Simulation summary

Q: What does PBEsol give for a nanosheet of PdNb₂Te₆ (-0.75% in-plane biaxial strain)?
A: The E_vac − EF is 4.60 eV.

Q: What does PBEsol give for hexagonal barium calcium tantalate in P6₃/mmc?
A: The calculated bandgap is 3.65 eV.

Task: estimate the LDA result for Ni2Ge in P63/mmc.
Answer: calculated bandgap 0.00 eV

Q: What does PET-OMAD-S (machine-learned potential) give for trigonal Ge₁₅Si in P3m1 (biaxially strained by +1.2% in the (0001) plane)?
A: The cell volume per atom is 23.0 A^3/atom.

Q: What does PBE0@PBE give for a sheet of AuHO2 (remark: doubtful)?
A: The conduction band minimum below the vacuum level is 4.23 eV.

Q: What does HSE06 give for monoclinic HfSi₅N₈ in Pm?
A: The calculated bandgap is 4.16 eV.

Q: What does PBE give for titania(B) (+3.6% strain along the [001] axis, no transverse cell relaxation)?
A: The conduction-band effective mass is 1.80 mₑ.
As measured, unstrained TiO2 (anatase, I41/amd) has an electron mass of 1 m_e (single crystal).

Task: estimate the optB88-vdW result for rhombohedral NbMoS₄ in R3m.
Answer: ΔEf -1.31 eV atom⁻¹